{"compound": "tetragonal Cu2CoSc3", "space_group": "P4/mmm", "method": "TPSS", "density of states N(E) averaged over approximately EF ± 0.2 eV [states/eV per atom]": 0.801, "maximum local spin moment [Bohr magnetons]": 0.000}
{"compound": "monoclinic GaScCl6", "space_group": "C2", "method": "PET-MAD-S 1.6+D3(BJ) (machine-learned potential)", "bulk modulus [GPa]": 18}